First-principles data

| Compound | Space group | System | Method | Remark | Result |
|---|---|---|---|---|---|
| Hf₄TaSe₁₀ | C2/m | - | rVV10 | - | density of electronic states g(E) within roughly 0.4 eV on either side of the Fermi level 0.291 states/eV per atom |
| Fe₁₅GaGe₄ | P4/mmm | - | r2SCAN meta-GGA | - | density of electronic states g(E) within roughly 0.4 eV on either side of the Fermi level 0.466 states/eV per atom; spin polarisation of the electronic states near the Fermi level -3.92 %; maximum spin magnetic moment on a single atom 2.742 μB |
| orthorhombic SrCuO₂ | - | - | v2-sregTM | - | density of electronic states g(E) within roughly 0.4 eV on either side of the Fermi level 0.181 states/eV per atom |
| Ti₂AlSn | P4/mmm | - | r2SCAN+rVV10 | - | density of electronic states g(E) within roughly 0.4 eV on either side of the Fermi level 0.665 states/eV per atom |
| Ca3RhZn3 | P-1 | neutral Zn vacancy (7-fold site), 28-atom cell | r2SCAN meta-GGA | - | density of electronic states g(E) within roughly 0.4 eV on either side of the Fermi level 0.569 states/eV per atom |
| NbW₃S₄Te₄ | Pm | Cl_S (site 2 of 4), 1-in-8 replacement | MGGAC | - | density of electronic states g(E) within roughly 0.4 eV on either side of the Fermi level 0.280 states/eV per atom |
| NiSb₂ | Pa3̄ | neutral Bᵢ, 24 atoms per supercell | r2SCAN meta-GGA | - | density of electronic states g(E) within roughly 0.4 eV on either side of the Fermi level 0.353 states/eV per atom |
| AuAsTe | Pnma | - | AM05 | - | density of electronic states g(E) within roughly 0.4 eV on either side of the Fermi level 0.308 states/eV per atom |
| ScRu2CoGa4 | R-3m | Fe substituting for Co, 1 in 4 | DFT-LDA | - | density of electronic states g(E) within roughly 0.4 eV on either side of the Fermi level 0.550 states/eV per atom |
| UReB₃ | P6₃/mmc | Y_U, 1-in-6 replacement | GGA-PBEsol | - | density of electronic states g(E) within roughly 0.4 eV on either side of the Fermi level 0.518 states/eV per atom |
| CaPt₂AlGe | P4/nmm | - | N12 | - | density of electronic states g(E) within roughly 0.4 eV on either side of the Fermi level 0.529 states/eV per atom |
| Sc2Zn3In3 | Pmmm | - | r2SCAN meta-GGA | - | density of electronic states g(E) within roughly 0.4 eV on either side of the Fermi level 0.439 states/eV per atom |
| MoW₂O₈ | Amm2 | - | AM05 | - | density of electronic states g(E) within roughly 0.4 eV on either side of the Fermi level 0.308 states/eV per atom |
| Ba₃ScZr₂O₉ | P3̄m1 | Ca_Ba (site 2 of 2), 1-in-6 replacement | GGA-PBEsol | - | density of electronic states g(E) within roughly 0.4 eV on either side of the Fermi level 0.703 states/eV per atom |
| Ca6Zn5Sn | Immm | neutral Ca vacancy (next to 6 Ca, 2 Sn and 6 Zn), 24-atom cell | HISS | - | density of electronic states g(E) within roughly 0.4 eV on either side of the Fermi level 0.433 states/eV per atom |
| La2Y4Sn3O2 | I4/mmm | neutral O vacancy, 33-atom cell | WC | doubtful: the average over energy may be far from the value at the Fermi level itself, and can even change the other way | density of electronic states g(E) within roughly 0.4 eV on either side of the Fermi level 0.638 states/eV per atom |
| Sn₃Te | P4/mmm | Sb_Sn (next to 4 Sn and 2 Te), 1-in-24 replacement | r2SCAN+SOC | - | density of electronic states g(E) within roughly 0.4 eV on either side of the Fermi level 0.421 states/eV per atom |
| MoCu | P4/mmm | W_Mo, 1-in-16 replacement | mBEEF | - | density of electronic states g(E) within roughly 0.4 eV on either side of the Fermi level 0.671 states/eV per atom |
| TaCo₄Ag | F4̄3m | - | HSE06 hybrid DFT | doubtful: the run may have ended in a false, metastable or unconverged electronic or spin state | density of electronic states g(E) within roughly 0.4 eV on either side of the Fermi level 0.499 states/eV per atom; spin polarisation of the electronic states near the Fermi level -39.28 %; maximum spin magnetic moment on a single atom 1.907 μB |
| CaAgZnSi₂ | I4̄m2 | neutral Agᵢ, 25 atoms per supercell | PBEsol+D3(BJ) | - | density of electronic states g(E) within roughly 0.4 eV on either side of the Fermi level 0.185 states/eV per atom |
| La₂Pt₄ZnGa₃ | P4̄m2 | neutral v_Pt (site 3 of 3), 30 atoms per supercell | WC | - | density of electronic states g(E) within roughly 0.4 eV on either side of the Fermi level 0.647 states/eV per atom |
| Ta6NbN7 | Pm | W substituting for Ta (site 2 of 3), 1 in 12 | HSE06 hybrid DFT | - | density of electronic states g(E) within roughly 0.4 eV on either side of the Fermi level 0.076 states/eV per atom |
| TiNbMo | P3m1 | Mn_Mo, 1-in-9 replacement | vdW-DF2 | - | density of electronic states g(E) within roughly 0.4 eV on either side of the Fermi level 1.145 states/eV per atom |
| Y₂AgCu₄Ga₃ | P4̄m2 | - | HISS | - | density of electronic states g(E) within roughly 0.4 eV on either side of the Fermi level 0.412 states/eV per atom |
| Sc₆Pd₅In | C2/m | neutral v_Pd (site 3 of 3), 24 atoms per supercell | r2SCAN meta-GGA | - | density of electronic states g(E) within roughly 0.4 eV on either side of the Fermi level 0.668 states/eV per atom |
| YIn₃N₄ | Pm3̄m | C_N (next to 6 In), 6.25% C doping | r2SCAN+rVV10 | - | density of electronic states g(E) within roughly 0.4 eV on either side of the Fermi level 0.299 states/eV per atom |
| BaIrGa₆ | P4/mmm | La_Ba, 1-in-4 replacement | DFT-LDA | - | density of electronic states g(E) within roughly 0.4 eV on either side of the Fermi level 0.375 states/eV per atom |
| Pd₅InSe | P4/mmm | Te_Se, 1-in-4 replacement | r2SCAN+SOC | - | density of electronic states g(E) within roughly 0.4 eV on either side of the Fermi level 0.401 states/eV per atom |
| Mg₄La₂PtCu | Amm2 | - | AM05 | - | density of electronic states g(E) within roughly 0.4 eV on either side of the Fermi level 0.616 states/eV per atom |
| Mg₂MnNi₃ | P6₃/mmc | neutral Mn_Ni, 36 atoms per supercell | HSE06 hybrid DFT | - | density of electronic states g(E) within roughly 0.4 eV on either side of the Fermi level 0.361 states/eV per atom; spin polarisation of the electronic states near the Fermi level -13.85 %; cell spin magnetic moment 32.47 μB; maximum spin magnetic moment on a single atom 4.024 μB |
| Pd₂NiTe₄ | C2/m | Fe_Pd, 1-in-8 replacement | r2SCAN meta-GGA | - | density of electronic states g(E) within roughly 0.4 eV on either side of the Fermi level 0.586 states/eV per atom |
| CsCl-type ScZn | - | Ga_Zn, 1-in-16 replacement | r2SCAN+D3(BJ)-ATM | - | density of electronic states g(E) within roughly 0.4 eV on either side of the Fermi level 0.723 states/eV per atom |